Compound & Space group & Case & Theory & Remark & Result \\
\hline
delta′-Ti$_{2}$N & #141 & (001) surface plane, 8.8 Å slab & rev-vdW-DF2 & - & WF 3.72 eV \\
Ni$_{3}$Ag & #221 & - & rSCAN & - & DOS within ~0.4 eV of E$_{F}$ 1.062 states/eV per atom; DOS spin polarization near E$_{F}$ -69.07 %; largest local spin magnetic moment μ$_{spin}$ 0.565 Bohr magnetons \\
ZrO2 & P42/nmc & (100) surface, 3.6 Å film & PBEsol & - & mean NN distance 1.985 Å; film thickness (nucleus to nucleus) 1.889 Å; smallest interatomic separation 1.985 Å \\
K$_{2}$PdBr$_{4}$ & #123 & - & PBEsol & - & effective mass of electrons 0.74 m_e \\
ordered Ge$_{0.5}$Sn$_{2}$Si$_{0.5}$N$_{4}$ & #6 & - & PBEsol & - & mean bond length at the Si site for 4-fold coordination 1.789 Å; mean bond length at the Sn site for 4-fold coordination 2.026 Å \\
MoCo$_{2}$B$_{4}$ & - & (001) thin film, ca. 12 Å thick, outermost cobalt exchanged for manganese & LDA & - & DOS within ~0.2 eV of E$_{F}$ 0.469 states/eV per atom; DOS spin polarization near E$_{F}$ 8.68 %; largest local spin magnetic moment μ$_{spin}$ 0.609 Bohr magnetons \\
zinc blende AlP & - & (110) surface plane, 15.6 Å slab & TPSS & - & electron affinity (EA) 4.45 eV \\
Au2Cu & P-3m1 & (0001) surface, 6.6 Å film & PBE & - & DOS within ~0.2 eV of E$_{F}$ 0.314 states/eV per atom \\
Sn$_{2}$GeSe$_{6}$ & #12 & 2D form, number of layers: 1 & revTPSS & - & electron affinity (EA) 5.46 eV \\
H$_{2}$CdO$_{2}$ & #164 & V$_\text{H}^{0}$ center, 30-atom host supercell & PBE+D3(BJ) & - & total magnetization of the cell 0.998 Bohr magnetons; largest local spin magnetic moment μ$_{spin}$ 0.523 Bohr magnetons \\
KTl2Bi & Fm-3m & (110) surface, 5.8 Å film & PBE & - & γ$_{surf}$ 0.17 J/m2 \\
Na$_{3}$AgS$_{2}$ & #72 & S$_\text{Ag}^{0}$ center, 24-atom host supercell & PBE+D3(BJ) & - & total magnetization of the cell 1 Bohr magnetons; largest local spin magnetic moment μ$_{spin}$ 0.437 Bohr magnetons \\
TeSe2 & C2 & - & vdW-DF-cx & - & V/N 27.4 Å³ per atom \\
TaRu$_{2}$Al & #123 & (110) surface plane, 8.7 Å slab & PBE & - & DOS within ~0.2 eV of E$_{F}$ 0.574 states/eV per atom \\
ordered Ga$_{0.8}$Al$_{0.2}$N & #82 & (100) surface plane, 14.1 Å slab & PBEsol & - & electron affinity (EA) 5.62 eV \\
Ge2TeSSe2 & - & neutral Te-on-S antisite in a sheet, 36-atom cell, from the pure elements & PET-OMat-S (machine-learned potential) & - & formation enthalpy 0.20 eV \\
KMnP & #129 & (100) surface plane, 5.7 Å slab & PBE & not the ground state & WF 2.84 eV \\
TiFeB$_{2}$ & #31 & - & PET-OMat-S (machine-learned potential) & not the ground state & arithmetic mean of the Voigt and Reuss shear moduli 167.2 GPa; E$_{Hill}$ 399.2 GPa \\
LaCo$_{2}$Ge$_{2}$ & #139 & Gd$_\text{La}$ center, site fraction 1/5 & SevenNet-l3i5 (machine-learned potential) & - & substitution energy E$_{sub}$ -0.05 eV \\
CdInAlO$_{4}$ & #160 & Sn$_\text{Al}$ center, site fraction 1/4 & PBEsol & - & substitution energy E$_{sub}$ 3.86 eV \\
W$_{2}$Ga$_{5}$ & #127 & (100) surface plane, 4.5 Å slab & r2SCAN+rVV10 & - & WF 4.52 eV \\
α-cristobalite SiO2 & P41212 & B substituting for Si, 12.5% B & PBEsol & - & a-axis length 4.956 Å; unit-cell parameter c 6.826 Å; average bond length at the dopant site (4 nearest neighbors) 1.455 Å; atomic volume change ΔΩ/Ω$_{0}$ -6.423 % \\
CuPt-ordered InAs$_{0.5}$Sb$_{0.5}$ & #160 & (11$\bar{2}$0) surface plane, 9.1 Å slab & HSE06 & - & electron affinity (EA) 3.87 eV \\
LiZnPS$_{4}$ & #82 & (100) surface plane, 8.6 Å slab & PBEsol & - & electron affinity (EA) 3.64 eV \\